Calculated properties

[r²SCAN+rVV10] Cs₃AgTe [P6₃/m, hexagonal] (remark: doubtful): density of states N(E) averaged over approximately EF ± 0.2 eV = 0.335 states/eV per atom
[r²SCAN+rVV10] B33 NiTi, -1.5% equibiaxial strain in (001): density of states N(E) averaged over approximately EF ± 0.2 eV = 0.491 states/eV per atom, average vF = 2.528 10⁵ m/s, strain energy Es = 3.716 meV/atom, average in-plane stress (tensile positive) = -3.250 GPa
[HSE06] LaPd2Au [R-3m]: density of states N(E) averaged over approximately EF ± 0.2 eV = 0.339 states/eV per atom, average vF = 7.441 10⁵ m/s
[PBEsol] quaternary Heusler MnCoNiSn [F-43m], +1% biaxial strain in the (001) plane, other dimensions held: density of states N(E) averaged over approximately EF ± 0.2 eV = 0.873 states/eV per atom, average vF = 3.203 10⁵ m/s, DOS spin polarization near EF = -45.46 %, largest on-site spin moment = 3.427 μ_B, strain energy Es = 2.664 meV/atom, average in-plane stress (tensile positive) = 3.120 GPa